First-principles data

Al3Si2Y2 in C2/m, No. 12, Hf at the Y position (Hf_Y), 1 out of 8
functional: r2SCAN
density of states within about 0.4 eV of the Fermi level: 0.259 states/eV per atom

B2BaO6Sn in R-3, No. 148, Nb at the Sn position (Nb_Sn), 1 out of 4
functional: r2SCAN
substitution energy: -2.4 eV

BaAl2O4 in P6322, P substituting for O (5-fold site), 1 in 24
functional: LDA
remark: doubtful: the run may have ended in a false, metastable or unconverged electronic or spin state
calculated gap between filled and empty levels: 0.000 eV

Ag2LuO4 in I41/a, No. 88
functional: TM
density of states within about 0.4 eV of the Fermi level: 0.523 states/eV per atom